Formula & Symmetry & Functional & Remark & Formation energy from the elements [eV/atom] & measured \\
\hline
Sn$_2$TiS$_6$ & #12 & PET-OMat-S (machine-learned potential) & doubtful: it includes the strain energy of another functional's geometry & -0.6 & - \\
CuSbSe$_2$ & #160 & PBE & - & 0.0 & CuSbSe2 (Pnma): formation enthalpy = -98.5 kJ/mol (298 K, EMF) \\
GeSb2Se2Te2 & R-3m & PBE & - & 0.0 & - \\
HfSiC2 & P-4m2 & PBEsol & - & 0.0 & - \\
ordered Sn$_{0.3}$Ge$_{0.6}$Si$_{0.1}$ & #160 & LDA & - & 0.1 & - \\
NiCu & #43 & MACE-MPA-0 (machine-learned potential) & - & 0.0 & - \\
ZrTiNi$_2$Si$_4$ & #6 & rSCAN & doubtful: it includes the strain energy of another functional's geometry & -0.6 & - \\
Cs$_2$PbSnF$_6$ & #123 & PBEsol & - & -2.5 & - \\
Ta$_2$O$_5$ & #139 & MACE-MPA-0+D3(BJ) (machine-learned potential) & - & -2.8 & Ta2O5 (β, orthorhombic): formation enthalpy = -2047.3 kJ/mol, or -3.0313 eV/atom \\
KLaSn$_2$O$_6$ & #121 & revPBE & doubtful: it includes the strain energy of another functional's geometry & -1.9 & - \\
In$_3$NPAs & #44 & PBEsol & - & 0.0 & - \\
B2NP & P-6m2 & rVV10 & - & 0.1 & - \\
LuMnC$_2$ & #62 & PBE & - & -0.1 & - \\
Ag$_6$AlPb & #25 & MACE-MPA-0 (machine-learned potential) & - & 0.0 & - \\
Na$_4$MgAu & #97 & PBEsol & - & -0.1 & - \\
LiEuBi & Pnma & PBE+U & - & -0.8 & - \\